Crystal  System  Theory  Remark  IR intensity per cell summed over both in-plane directions [km/mol]
OH-terminated α-cristobalite SiO2(101) with 4.9 single Si-OH groups per nm²  band of the antisymmetric C-H stretch of CH3 bonded to Si (6 modes per cell) at the reacting site after the step O-H* + SiMe3(NMe2) → O-SiMe3* + HNMe2, slab model with a cell area of 1.6 nm²  PBEsol  not checked against measurements; the product may have lower forms; rough, from few k-points  15